hexagonal Sc2Al (space group P63/mmc, #194), disorder due to antisite defects, chemical long-range order 0.01 on a scale from 0 for random to 1 for ordered by GGA-PBEsol (remark: the lattice partly rebuilt itself on relaxing; a cell changed shape, which a film might not allow) => root-mean-square displacement of atoms from their ideal lattice positions 0.79 angstrom, largest principal strain against the perfect crystal at equal volume, in any cell, uncertain by up to 2 points 3.3 %
NiAl (space group Pm-3m), randomly placed Ir atoms on Ni sites, 2.8 per 100 lattice sites, or 6% of the Ni sites by GGA-PBEsol => root-mean-square displacement of atoms from their ideal lattice positions 0.04 angstrom, largest principal strain against the perfect crystal at equal volume, in any cell, uncertain by up to 2 points 0.2 %
cubic copper (space group Fm-3m, #225), random substitution of copper by hafnium, N_defects/N_sites = 12.0/100 by GGA-PBEsol => root-mean-square displacement of atoms from their ideal lattice positions 0.20 angstrom, largest principal strain against the perfect crystal at equal volume, in any cell, uncertain by up to 2 points 1.4 %
tetragonal copper dialuminide (space group I4/mcm, #140), random substitution of aluminum by niobium, 4% of Al sites, equivalent to 2.9 per 100 total lattice sites by GGA-PBEsol (remark: many defects may have changed form on relaxing) => root-mean-square displacement of atoms from their ideal lattice positions 0.14 angstrom, largest principal strain against the perfect crystal at equal volume, in any cell, uncertain by up to 2 points 0.7 %
orthorhombic dicobalt silicide (space group Pnma, #62), random distribution of interstitial oxygen, 12.0 per 100 host sites, ferromagnetic initial configuration by GGA-PBEsol => root-mean-square displacement of atoms from their ideal lattice positions 0.19 angstrom, largest principal strain against the perfect crystal at equal volume, in any cell, uncertain by up to 2 points 2.9 %, mean coordination number (CN) of an interstitial with Si atoms 2, mean coordination number (CN) of an interstitial with Co atoms 3.9
cubic IrAl (space group Pm-3m, #221), random substitution of aluminum by titanium, 12% of Al sites, equivalent to 6.1 per 100 total lattice sites by GGA-PBEsol (remark: a cell changed shape, which a film might not allow) => root-mean-square displacement of atoms from their ideal lattice positions 0.05 angstrom, largest principal strain against the perfect crystal at equal volume, in any cell, uncertain by up to 2 points 4.3 %
cubic tantalum (space group Im-3m, #229), random substitution of tantalum by magnesium, N_defects/N_sites = 3.0/100 by GGA-PBEsol => root-mean-square displacement of atoms from their ideal lattice positions 0.03 angstrom, largest principal strain against the perfect crystal at equal volume, in any cell, uncertain by up to 2 points 0.2 %
LaSi2 (space group I41/amd), randomly placed La vacancies, 6.2 per 100 lattice sites, or 19% of the La sites by GGA-PBEsol (remark: from only two cells) => root-mean-square displacement of atoms from their ideal lattice positions 0.09 angstrom, largest principal strain against the perfect crystal at equal volume, in any cell, uncertain by up to 2 points 1.3 %
cubic molybdenum (space group Im-3m, #229), random substitution of molybdenum by silver, N_defects/N_sites = 6.0/100 by GGA-PBEsol => root-mean-square displacement of atoms from their ideal lattice positions 0.05 angstrom, largest principal strain against the perfect crystal at equal volume, in any cell, uncertain by up to 2 points 0.2 %
NiSi (space group Pnma), randomly placed Zn atoms on Si sites, 3.1 per 100 lattice sites, or 6% of the Si sites by GGA-PBEsol => root-mean-square displacement of atoms from their ideal lattice positions 0.06 angstrom, largest principal strain against the perfect crystal at equal volume, in any cell, uncertain by up to 2 points 2.1 %
hexagonal ruthenium (space group P63/mmc, #194), random substitution of ruthenium by platinum, N_defects/N_sites = 12.0/100 by GGA-PBEsol => root-mean-square displacement of atoms from their ideal lattice positions 0.03 angstrom, largest principal strain against the perfect crystal at equal volume, in any cell, uncertain by up to 2 points 0.3 %
Ru2Al3 (space group I4/mmm), antisite disorder, long-range order parameter 0.00, where 1 is ordered and 0 random, begun with parallel moments by GGA-PBEsol (remark: the lattice partly rebuilt itself on relaxing; a cell changed shape, which a film might not allow; relaxed without spin) => root-mean-square displacement of atoms from their ideal lattice positions 0.43 angstrom, largest principal strain against the perfect crystal at equal volume, in any cell, uncertain by up to 2 points 5.7 %
Ni2Si (space group Pnma), randomly placed Cl atoms on Si sites, 6.2 per 100 lattice sites, or 19% of the Si sites by GGA-PBEsol (remark: many defects may have changed form on relaxing) => root-mean-square displacement of atoms from their ideal lattice positions 0.26 angstrom, largest principal strain against the perfect crystal at equal volume, in any cell, uncertain by up to 2 points 3.0 %
cubic rhodium (space group Fm-3m, #225), random substitution of rhodium by indium, N_defects/N_sites = 12.0/100 by GGA-PBEsol => root-mean-square displacement of atoms from their ideal lattice positions 0.08 angstrom, largest principal strain against the perfect crystal at equal volume, in any cell, uncertain by up to 2 points 0.2 %
RuAl (space group Pm-3m), randomly placed Ar atoms on Ru sites, 2.8 per 100 lattice sites, or 6% of the Ru sites by GGA-PBEsol => root-mean-square displacement of atoms from their ideal lattice positions 0.12 angstrom, largest principal strain against the perfect crystal at equal volume, in any cell, uncertain by up to 2 points 0.3 %
cubic nickel disilicide (space group Fm-3m, #225), random substitution of nickel by cobalt, 9% of Ni sites, equivalent to 2.9 per 100 total lattice sites by GGA-PBEsol => root-mean-square displacement of atoms from their ideal lattice positions 0.01 angstrom, largest principal strain against the perfect crystal at equal volume, in any cell, uncertain by up to 2 points 0.2 %